SrZnBiSb (100) surface (I4/mmm, no. 139), 11.2 Å thick film by r2SCAN+SOC (remark: doubtful: it includes the strain energy of another functional's geometry) → surface energy 0.6 J/m2
FeSn4 (P4/mcc), (101) surface, 6.4 Å film by DFT (r2SCAN) (remark: doubtful: it includes the strain energy of another functional's geometry) → surface energy 0.5 J/m2
AlB3P2As2 (11-20) surface (P3m1, no. 156), 5.1 Å thick film by DFT (PBEsol) → surface energy 0.9 J/m2
Ti5CrN6 (C2/m), (010) surface, 4.4 Å film by hybrid DFT (HSE06) (remark: not the ground state; doubtful: it includes the strain energy of another functional's geometry) → surface energy 3.1 J/m2
AuZn5 (P21/m), (001) surface, 11.3 Å film by MACE-MPA-0 (machine-learned potential) (remark: doubtful) → surface energy 0.8 J/m2
Ti3TaW4 (Cmm2), (100) surface, 6.3 Å film by EAM (force field) → surface energy 2.3 J/m2
Sc2CoSi2 (100) surface (P4/mbm, no. 127), 6.1 Å thick film by DFT (r2SCAN) → surface energy 1.8 J/m2
YScAs (100) surface (P4/nmm, no. 129), 4.1 Å thick film by DFT (PBEsol) → surface energy 1.3 J/m2
SrZnGa (11-20) surface (P6_3/mmc, no. 194), 6.8 Å thick film by r2SCAN+SOC (remark: doubtful: it includes the strain energy of another functional's geometry) → surface energy 0.9 J/m2
Mo4C3 (11-20) surface (R3m, no. 160), 4.5 Å thick film by r2SCAN+SOC (remark: doubtful: it includes the strain energy of another functional's geometry) → surface energy 2.7 J/m2
V3Au2 (110) surface (I4/mmm, no. 139), 6.5 Å thick film by DFT (r2SCAN) → surface energy 1.8 J/m2
Co4Pt5Ni4 (I4/m), (101) surface, 10.2 Å film by DFT (r2SCAN) → surface energy 2.4 J/m2
BaAuIn2Ge (100) surface (I4mm, no. 107), 9.3 Å thick film by DFT (LDA) → surface energy 0.8 J/m2
Ta3WMo2 (110) surface (P4/mmm, no. 123), 6.8 Å thick film by GAM (remark: doubtful: it includes the strain energy of another functional's geometry) → surface energy 3.5 J/m2
Fe5Co3Pt2 (110) surface (P4/mmm, no. 123), 7.7 Å thick film by hybrid DFT (HSE06) (remark: doubtful: it includes the strain energy of another functional's geometry) → surface energy 2.4 J/m2
NbW5Mo4 (110) surface (P4/mmm, no. 123), 8.9 Å thick film by DFT (PBEsol) → surface energy 3.3 J/m2